Calculations on Mn on Si's site in HfSiO4 (I41/amd) with r2SCAN yield a Bader charge of the Mn atom in charge state +2 of 2.05 e, a Bader charge of the Mn atom in charge state +1 of 2.01 e, a Bader charge of the Mn atom in charge state 0 of 1.90 e, a Bader charge of the Mn atom in charge state -1 of 1.74 e and a Bader charge of the Mn atom in charge state -2 of 1.46 e.